DFT results

KH₄Cl₅ in #88 was studied in r²SCAN+rVV10, where its atomic volume equals 23 Å³ per atom.
Within r²SCAN, Rb₃Mo₂Br₉ in #160 is found to have a calculated bandgap energy of 2.3 eV.
Ni₂AsSe in #187 was studied in PBE, where its compression modulus equals 124 GPa.
NH₄PCl₄ in #2 was studied in r²SCAN+D4, where its formation energy per atom equals -0.7 eV/atom.